First-principles data

Ta2PtNiCu2Al2 [P-4m2] was studied in PBEsol, where its density of states within about 0.2 eV of the Fermi level equals 0.451 states/eV per atom, its shear modulus (Hill average) equals 46.86 GPa, its Young's modulus (Hill average) equals 130.3 GPa, its elastic constant C11 equals 280.8 GPa, its elastic constant C12 equals 123.3 GPa and its elastic constant C13 equals 186.6 GPa.